DFT results

Within HSE, an O vacancy near the interface of monoclinic ZrO$_{2}$(001) on amorphous SiO$_{2}$ (m-ZrO$_{2}$, 3.5 Å from interface 2, 3×Zr coordination) (remark: one site in one model; shallow levels aren't counted; the defect moves or rebonds away from this site; a nearby site is lower; a lower state of another sort isn't counted) is found to have a stable charge state with the Fermi level at the VBM of monoclinic ZrO$_{2}$ of 2 e and a lowest-formation-energy charge state for E$_{F}$ at the conduction band edge of m-ZrO$_{2}$ of 0.00 e.